CClAs [I4mm] by DD-RSH-CAM -> calculated VBM–CBM gap 5.90 eV
tetragonal ordered CuGa₀.₂Al₀.₈ [P4/mmm] by LDA -> calculated VBM–CBM gap 0.00 eV
monoclinic ScYN₂ [C2/m] by WC (remark: doubtful: the gap is so narrow that the bands may be crossed or inverted) -> calculated VBM–CBM gap 0.03 eV
tetragonal TiZr₄LiGe₄ [P4/m] by HISS+SOC -> calculated VBM–CBM gap 0.00 eV
triclinic C₁₂H₁₂N₂Te₂ [P1̄], +2.4% strain along [001], no Poisson relaxation by r²SCAN+rVV10+SOC -> calculated VBM–CBM gap 1.55 eV
HfTi2Cr2N5 [R3m] by HSE06 -> calculated VBM–CBM gap 0.00 eV
Pu2O2S [P-3m1] by PBEsol+U+SOC -> calculated VBM–CBM gap 0.95 eV
tetragonal ReNb₈ [I4/mmm], at a pressure of 4 GPa by PBEsol -> calculated VBM–CBM gap 0.00 eV
monoclinic Pb₂Be₂KRb₃ [Pm] by HSE06 -> calculated VBM–CBM gap 0.60 eV
monoclinic ordered Ta₀.₂₅Nb₀.₇₅N [C2/c] by rev-vdW-DF2 -> calculated VBM–CBM gap 0.00 eV
rhombohedral Cd₄SnSe₂Te₃ [R3m] by HSE06 -> calculated VBM–CBM gap 0.00 eV
tetragonal Ga₃Co₄Cr [P4/mmm], at a pressure of 4 GPa by PBEsol -> calculated VBM–CBM gap 0.00 eV
tetragonal silver indium selenide, (110)-plane biaxial strain: -0.5% by PBEsol -> calculated VBM–CBM gap 0.00 eV; vs experimental value: unstrained AgInSe2 (chalcopyrite, I-42d): band gap 1.2 eV (298 K)
tetragonal AgCo₂Zr₂ [P4/mbm] by LDA -> calculated VBM–CBM gap 0.00 eV
Ge3SiC2 [Cm] by GFN1-xTB (tight binding) -> calculated VBM–CBM gap 0.00 eV
orthorhombic HfAu₂Cs₂Se₄ [C222] by DD-RSH-CAM -> calculated VBM–CBM gap 2.36 eV
hexagonal Co₃Nb₄ [P6/mmm] by PBEsol -> calculated VBM–CBM gap 0.00 eV
hexagonal Al₃Co₆Y₂B [P6̄m2], keeping the Y₂Ir₆Al₃B lattice by HSE06 -> calculated VBM–CBM gap 0.00 eV
trigonal Hg₂BeSSe₂ [P3m1] by HSE06 -> calculated VBM–CBM gap 0.00 eV
tetragonal FeCaSrBaO₆ [P4/nmm] by r²SCAN -> calculated VBM–CBM gap 0.00 eV
tetragonal ordered InAs₀.₅P₀.₅ [P4/mmm], +2.25% [001]/[110] shear strain by HSE06 -> calculated VBM–CBM gap 0.00 eV
cubic Rb₃SbTe₄ [I4̄3m] by DSH -> calculated VBM–CBM gap 2.02 eV
monoclinic Cu₆Ag₆RuCo₃ [Pm], +1% uniaxial deformation along [100] by HISS -> calculated VBM–CBM gap 0.00 eV
orthorhombic AgPd₃Fe [Cmcm] by PBEsol -> calculated VBM–CBM gap 0.00 eV